Computed values

When C4H4N2 in P21/c is calculated with r2SCAN+rVV10, the effective mass of holes in the c direction is 0.78 m0, the effective hole mass m$_{h}$ along the reciprocal axis a* is 1.9 m0 and the effective mass of holes in the b direction is 5.8 m0. We ran r²SCAN on Ti$_{3}$NiPd$_{3}$As$_{4}$ in Pm, No. 6 and found that its As 4s electron count per atom (filled states) is 1.6, its centroid of the occupied As 4s PDOS (E$_{F}$ = 0) is -12.14 eV, its As 4p electron count per atom (filled states) is 3.8 and its centroid of the occupied As 4p PDOS (E$_{F}$ = 0) is -4.26 eV. When SrPd5Sn2 in Immm is calculated with r²SCAN, the elastic tensor component C$_{11}$ is 118 GPa, the elastic tensor component C$_{12}$ is 82.6 GPa, the elastic tensor component C$_{13}$ is 74.2 GPa, the elastic tensor component C$_{22}$ is 160 GPa, the elastic tensor component C$_{23}$ is 103 GPa and the elastic tensor component C$_{33}$ is 141 GPa. We ran r²SCAN on HfTiZn$_{4}$ in F$\bar{4}$3m, No. 216 and found that its average volume per atom is 15 Å³/atom. We ran r2SCAN+rVV10 on C$_{26}$H$_{24}$N$_{2}$O$_{10}$S$_{2}$Zn in P$\bar{1}$, No. 2 and found that its distance between the nearest zinc and oxygen atoms is 2.03 Å. When PaOBr$_{2}$ in R3m, No. 160 is calculated with r2SCAN+rVV10, the absorptive part of the interband relative permittivity at 0.5 eV is 7.8, the absorptive part of the interband relative permittivity at 0.75 eV is 17, the absorptive part of the interband relative permittivity at 1 eV is 6.4, the absorptive part of the interband relative permittivity at 1.25 eV is 0.79, the absorptive part of the interband relative permittivity at 1.5 eV is 0.31 and the absorptive part of the interband relative permittivity at 2 eV is 0.02. We ran r2SCAN+U+rVV10 on cesium manganese iodide in P6$_{3}$/mmc, No. 194 and found that its effective mass of electrons in the (001) plane is 1.1 m0 and its electron effective mass along c is 2.8 m0. When CaCo3 in R-3m is calculated with r²SCAN, the Drude plasma energy ħΩ_p is 3.34 eV, the rms electron group velocity at E$_{F}$ is 3.42 ×10⁵ m/s, the ρλ is 19.4 ×10⁻¹⁶ Ω m², the minimum plasma energy ħω_p is 2.67 eV, the ω$_{p}$,max is 3.63 eV and the resistivity–mean free path product along the best axis is 17.0 ×10⁻¹⁶ Ω m². When NaPbBi in Cmc2$_{1}$, No. 36 is calculated with r2SCAN+rVV10, the spectral reflectance R(λ) at 450 nm is 62 %, the spectral reflectance R(λ) at 550 nm is 56 %, the spectral reflectance R(λ) at 633 nm is 53 % and the spectral reflectance R(λ) at 650 nm is 53 %. When Sr$_{2}$Mg$_{2}$Bi$_{3}$ in C2/m, No. 12 is calculated with r2SCAN+rVV10, the average volume per atom is 33 Å³/atom. We ran r²SCAN on Y$_{2}$FeNiAl$_{4}$ in Amm2, No. 38 and found that its logarithmic volume derivative of the magnetic moment is 0.98 and its inverse volume compressibility is 88.4 GPa. When CoIrGaAl in P4mm, No. 99 is calculated with r²SCAN, the mean Bader basin volume V$_{Bader}$ of Co is 14.4 Å3, the mean Bader basin volume V$_{Bader}$ of Ir is 20.6 Å3, the mean Bader basin volume V$_{Bader}$ of Ga is 10.8 Å3 and the mean Bader basin volume V$_{Bader}$ of Al is 4.6 Å3.